Computed values

monoclinic hafnium oxide in P2$_1$/c, monoclinic, wavelength: 213, thickness: 1200, diameter: 40, bias: 3, gap: HSE06, bands: hse06; AMSET (on HSE06's bands); μ$_e$ in the photodiode 26.4 cm²/Vs; μ$_p$ in the photodiode 11.0 cm²/Vs